* La<sub>6</sub>P<sub>5</sub>F (C2/m): r2SCAN+rVV10 stiffness coefficient c<sub>46</sub> 15.5 GPa
* Ga<sub>2</sub>Te<sub>2</sub>Se (Cc): r2SCAN+rVV10 stiffness coefficient c<sub>46</sub> -1.3 GPa
* Cu2Au2Ge (C2/m): r2SCAN meta-GGA (remark: elastically unstable) stiffness coefficient c<sub>46</sub> -22.1 GPa
* ZnCrSiO<sub>5</sub> (P-1): r2SCAN+U stiffness coefficient c<sub>45</sub> 15.5 GPa, stiffness coefficient c<sub>46</sub> 15.1 GPa, stiffness coefficient c<sub>56</sub> 8.7 GPa
* LaNb<sub>7</sub>O<sub>12</sub> (P2<sub>1</sub>/c): r2SCAN meta-GGA stiffness coefficient c<sub>11</sub> 345 GPa, stiffness coefficient c<sub>12</sub> 112 GPa, stiffness coefficient c<sub>13</sub> 121 GPa, stiffness coefficient c<sub>22</sub> 243 GPa, stiffness coefficient c<sub>23</sub> 140 GPa, stiffness coefficient c<sub>33</sub> 308 GPa
* Ni3AuP8 (R-3): r2SCAN meta-GGA stiffness coefficient c<sub>11</sub> 270 GPa, stiffness coefficient c<sub>12</sub> 69.2 GPa, stiffness coefficient c<sub>13</sub> 96.9 GPa, stiffness coefficient c<sub>33</sub> 256 GPa, stiffness coefficient c<sub>44</sub> 125 GPa, stiffness coefficient c<sub>14</sub> 32.6 GPa
* La<sub>2</sub>PdPtZn<sub>4</sub> (Amm2): r2SCAN meta-GGA stiffness coefficient c<sub>11</sub> 90.5 GPa, stiffness coefficient c<sub>12</sub> 92.3 GPa, stiffness coefficient c<sub>13</sub> 42.6 GPa, stiffness coefficient c<sub>22</sub> 136 GPa, stiffness coefficient c<sub>23</sub> 65.5 GPa, stiffness coefficient c<sub>33</sub> 136 GPa
* ZnTaNbO<sub>6</sub> (P2<sub>1</sub>2<sub>1</sub>2): r2SCAN meta-GGA stiffness coefficient c<sub>44</sub> 63.5 GPa, stiffness coefficient c<sub>55</sub> 78.9 GPa, stiffness coefficient c<sub>66</sub> 82.3 GPa
* Ba<sub>2</sub>ZnS<sub>2</sub>F<sub>2</sub> (P-4m2): r2SCAN meta-GGA stiffness coefficient c<sub>11</sub> 109 GPa, stiffness coefficient c<sub>12</sub> 28.8 GPa, stiffness coefficient c<sub>13</sub> 44.9 GPa, stiffness coefficient c<sub>33</sub> 75.8 GPa, stiffness coefficient c<sub>44</sub> 37.8 GPa, stiffness coefficient c<sub>66</sub> 26.4 GPa
* KAuF<sub>4</sub> (I4/mcm): r2SCAN meta-GGA stiffness coefficient c<sub>11</sub> 34.9 GPa, stiffness coefficient c<sub>12</sub> 20.6 GPa, stiffness coefficient c<sub>13</sub> 24.0 GPa, stiffness coefficient c<sub>33</sub> 46.8 GPa, stiffness coefficient c<sub>44</sub> 13.4 GPa, stiffness coefficient c<sub>66</sub> 13.6 GPa
* C14H9CuN6S (P-1): r2SCAN+rVV10 stiffness coefficient c<sub>44</sub> 15.3 GPa, stiffness coefficient c<sub>55</sub> 7.8 GPa, stiffness coefficient c<sub>66</sub> 7.9 GPa, stiffness coefficient c<sub>14</sub> -4.0 GPa, stiffness coefficient c<sub>15</sub> -7.0 GPa, stiffness coefficient c<sub>16</sub> 3.3 GPa
* Ti2RhIr (Cmmm): r2SCAN meta-GGA stiffness coefficient c<sub>44</sub> 66.6 GPa, stiffness coefficient c<sub>55</sub> 58.5 GPa, stiffness coefficient c<sub>66</sub> 68.0 GPa
* Ir7Ga (Fm-3m): r2SCAN meta-GGA stiffness coefficient c<sub>11</sub> 536 GPa, stiffness coefficient c<sub>12</sub> 245 GPa, stiffness coefficient c<sub>44</sub> 225 GPa
* LaHf<sub>2</sub>F<sub>11</sub> (Ibam): r2SCAN meta-GGA stiffness coefficient c<sub>44</sub> 41.5 GPa, stiffness coefficient c<sub>55</sub> 48.5 GPa, stiffness coefficient c<sub>66</sub> 61.9 GPa
* SrAg2FeF8 (P2/m): r2SCAN+U stiffness coefficient c<sub>44</sub> 7.2 GPa, stiffness coefficient c<sub>55</sub> 23.3 GPa, stiffness coefficient c<sub>66</sub> 23.5 GPa, stiffness coefficient c<sub>15</sub> -12.2 GPa, stiffness coefficient c<sub>25</sub> -2.9 GPa, stiffness coefficient c<sub>35</sub> -5.4 GPa
* C<sub>12</sub>H<sub>18</sub>Au<sub>2</sub>CuN<sub>6</sub> (P2<sub>1</sub>): r2SCAN+rVV10 stiffness coefficient c<sub>46</sub> -3.2 GPa
* ScMnFeGe2 (I-4m2): r2SCAN meta-GGA stiffness coefficient c<sub>11</sub> 132 GPa, stiffness coefficient c<sub>12</sub> 78.2 GPa, stiffness coefficient c<sub>13</sub> 60.8 GPa, stiffness coefficient c<sub>33</sub> 215 GPa, stiffness coefficient c<sub>44</sub> 57.6 GPa, stiffness coefficient c<sub>66</sub> 74.7 GPa
* SrMgFe(PO<sub>4</sub>)<sub>2</sub> (P-1): r2SCAN+U stiffness coefficient c<sub>45</sub> -3.7 GPa, stiffness coefficient c<sub>46</sub> -0.5 GPa, stiffness coefficient c<sub>56</sub> 5.6 GPa
* Ag2Mn2AlS6 (C2/m): r2SCAN meta-GGA stiffness coefficient c<sub>44</sub> 8.6 GPa, stiffness coefficient c<sub>55</sub> 13.3 GPa, stiffness coefficient c<sub>66</sub> 46.1 GPa, stiffness coefficient c<sub>15</sub> 12.6 GPa, stiffness coefficient c<sub>25</sub> 1.9 GPa, stiffness coefficient c<sub>35</sub> 19.8 GPa
* SrCaCu<sub>2</sub>As<sub>2</sub> (P-3m1): r2SCAN meta-GGA stiffness coefficient c<sub>11</sub> 166 GPa, stiffness coefficient c<sub>12</sub> 42.0 GPa, stiffness coefficient c<sub>13</sub> 30.4 GPa, stiffness coefficient c<sub>33</sub> 93.8 GPa, stiffness coefficient c<sub>44</sub> 39.5 GPa, stiffness coefficient c<sub>14</sub> 4.2 GPa
* Ca<sub>2</sub>Zn<sub>2</sub>Al<sub>3</sub> (C2/m): r2SCAN meta-GGA stiffness coefficient c<sub>46</sub> -6.5 GPa
* Mn2AuN (No. 11): r2SCAN meta-GGA stiffness coefficient c<sub>11</sub> 196 GPa, stiffness coefficient c<sub>12</sub> 90.0 GPa, stiffness coefficient c<sub>13</sub> 80.2 GPa, stiffness coefficient c<sub>22</sub> 219 GPa, stiffness coefficient c<sub>23</sub> 93.2 GPa, stiffness coefficient c<sub>33</sub> 213 GPa
* PbSO<sub>3</sub> (Pnma): r2SCAN meta-GGA stiffness coefficient c<sub>44</sub> 25.7 GPa, stiffness coefficient c<sub>55</sub> 26.6 GPa, stiffness coefficient c<sub>66</sub> 18.4 GPa
* Y<sub>2</sub>Au<sub>3</sub>Al<sub>6</sub> (P-62m): r2SCAN meta-GGA stiffness coefficient c<sub>11</sub> 163 GPa, stiffness coefficient c<sub>12</sub> 63.6 GPa, stiffness coefficient c<sub>13</sub> 83.1 GPa, stiffness coefficient c<sub>33</sub> 121 GPa, stiffness coefficient c<sub>44</sub> 38.9 GPa